one Ru atom on free-standing graphene with a six-atom hole (one ring) whose 6 rim atoms each carry one F, where it lands, in a periodic sheet of 72 atoms / r2SCAN+rVV10 / work function (on the atom's side): 3.76 eV
single Rh atom on free-standing graphene with a single C vacancy (biaxial tension, 2%), adsorption site, 71-atom periodic sheet / r2SCAN+rVV10 / work function (on the atom's side): 4.12 eV